First-principles data

Task: estimate the r²SCAN+rVV10 result for K2UPuSe4 (P2/m).
Answer: electron occupation of the 5f subshell per plutonium atom 5.4, occupied Pu 5f band centre relative to E_F -1.19 eV, electron occupation of the 4p subshell per selenium atom 4.7 and occupied Se 4p band centre relative to E_F -3.38 eV

Q: What does r²SCAN+rVV10 give for ordered Cs₀.₂₅Rb₀.₅K₀.₂₅I (P2/m)?
A: The electron occupation of the 5p subshell per iodine atom is 5.8 and the DOS-weighted average of E − E_VBM over occupied I 5p states is -0.46 eV.

Task: estimate the r²SCAN+U result for Ga₄Mn₂O₉ (C2/c).
Answer: electron occupation of the 3d subshell per manganese atom 4.9, DOS-weighted average of E − E_VBM over occupied Mn 3d states -3.81 eV, electron occupation of the 4s subshell per gallium atom 0.5, DOS-weighted average of E − E_VBM over occupied Ga 4s states -6.81 eV, electron occupation of the 4p subshell per gallium atom 0.7 and DOS-weighted average of E − E_VBM over occupied Ga 4p states -4.82 eV

Task: estimate the r2SCAN result for Ca₂FeSi₂ (C2/m).
Answer: electron occupation of the 3d subshell per iron atom 6.7, occupied Fe 3d band centre relative to E_F -2.62 eV, electron occupation of the 3p subshell per silicon atom 3.7 and occupied Si 3p band centre relative to E_F -2.27 eV

Task: estimate the r²SCAN+rVV10 result for C₁₂H₁₄Cl₂N₂OSZn (P1̄).
Answer: electron occupation of the 2p subshell per nitrogen atom 3.6, DOS-weighted average of E − E_VBM over occupied N 2p states -4.43 eV, electron occupation of the 1s subshell per hydrogen atom 0.7, DOS-weighted average of E − E_VBM over occupied H 1s states -5.49 eV, electron occupation of the 3d subshell per zinc atom 10 and DOS-weighted average of E − E_VBM over occupied Zn 3d states -4.50 eV

Q: What does r²SCAN+rVV10 give for AlMnSe₅Sr₂ (Cmc2₁)?
A: The electron occupation of the 3d subshell per manganese atom is 5.3, the occupied Mn 3d band centre relative to E_F is -3.32 eV, the electron occupation of the 3p subshell per aluminum atom is 1.7, the electron occupation of the 4p subshell per selenium atom is 5.0 and the occupied Se 4p band centre relative to E_F is -2.47 eV.

Q: What does r2SCAN give for Mo₃Ta₂Ti₃ (Immm)?
A: The electron occupation of the 3d subshell per titanium atom is 2.8, the occupied Ti 3d band centre relative to E_F is -1.43 eV, the electron occupation of the 5d subshell per tantalum atom is 4.0, the occupied Ta 5d band centre relative to E_F is -1.91 eV, the electron occupation of the 4d subshell per molybdenum atom is 5.5 and the occupied Mo 4d band centre relative to E_F is -1.77 eV.

Q: What does r²SCAN+rVV10 give for Ba₈PdRh₃ (R3̄m)?
A: The electron occupation of the 5p subshell per barium atom is 6.0, the occupied Ba 5p band centre relative to E_F is -13.75 eV, the electron occupation of the 4d subshell per rhodium atom is 9.1, the occupied Rh 4d band centre relative to E_F is -1.52 eV, the electron occupation of the 4d subshell per palladium atom is 9.7 and the occupied Pd 4d band centre relative to E_F is -2.75 eV.

Task: estimate the r2SCAN result for YRh2Al5 (Immm).
Answer: electron occupation of the 4d subshell per yttrium atom 1.9, occupied Y 4d band centre relative to E_F -2.24 eV, electron occupation of the 4d subshell per rhodium atom 8.6, occupied Rh 4d band centre relative to E_F -3.12 eV, electron occupation of the 3p subshell per aluminum atom 2.1 and occupied Al 3p band centre relative to E_F -3.57 eV

Q: What does r2SCAN give for Ni4InSn6 (I-42m)?
A: The electron occupation of the 3d subshell per nickel atom is 9.0, the occupied Ni 3d band centre relative to E_F is -2.34 eV, the electron occupation of the 5s subshell per indium atom is 1.4, the occupied In 5s band centre relative to E_F is -4.61 eV, the electron occupation of the 5p subshell per indium atom is 1.8 and the occupied In 5p band centre relative to E_F is -4.59 eV.

Task: estimate the r2SCAN result for CdF₈Li₂Pb (Cmmm).
Answer: electron occupation of the 2p subshell per fluorine atom 5.7 and DOS-weighted average of E − E_VBM over occupied F 2p states -2.21 eV

Q: What does r2SCAN give for Au₃Ga₃Sr (Pmmn)?
A: The electron occupation of the 5d subshell per gold atom is 9.6, the occupied Au 5d band centre relative to E_F is -5.02 eV, the electron occupation of the 4s subshell per gallium atom is 1.4, the occupied Ga 4s band centre relative to E_F is -6.22 eV, the electron occupation of the 4p subshell per gallium atom is 2.3 and the occupied Ga 4p band centre relative to E_F is -3.44 eV.

Task: estimate the r2SCAN result for B₄Co₅La₂ (C2/m).
Answer: electron occupation of the 5d subshell per lanthanum atom 2.3, occupied La 5d band centre relative to E_F -2.71 eV, electron occupation of the 4f subshell per lanthanum atom 0.2, occupied La 4f band centre relative to E_F -1.74 eV, electron occupation of the 3d subshell per cobalt atom 7.8 and occupied Co 3d band centre relative to E_F -2.00 eV

Task: estimate the r²SCAN+rVV10 result for C5H8N2O3 (P21).
Answer: electron occupation of the 2p subshell per nitrogen atom 3.7 and DOS-weighted average of E − E_VBM over occupied N 2p states -5.11 eV

Task: estimate the r²SCAN+rVV10 result for Mg(SCN)₂·4H₂O (P2₁/c).
Answer: electron occupation of the 2p subshell per nitrogen atom 3.8, DOS-weighted average of E − E_VBM over occupied N 2p states -3.23 eV, electron occupation of the 1s subshell per hydrogen atom 0.4, DOS-weighted average of E − E_VBM over occupied H 1s states -7.83 eV, electron occupation of the 2p subshell per carbon atom 2.1 and DOS-weighted average of E − E_VBM over occupied C 2p states -3.78 eV

Q: What does r²SCAN+U give for CrMgO₆Si₂ (Pbca)?
A: The electron occupation of the 3d subshell per chromium atom is 4.4, the DOS-weighted average of E − E_VBM over occupied Cr 3d states is -1.57 eV, the electron occupation of the 3p subshell per silicon atom is 0.9, the DOS-weighted average of E − E_VBM over occupied Si 3p states is -7.17 eV, the electron occupation of the 2p subshell per oxygen atom is 5.2 and the DOS-weighted average of E − E_VBM over occupied O 2p states is -5.41 eV.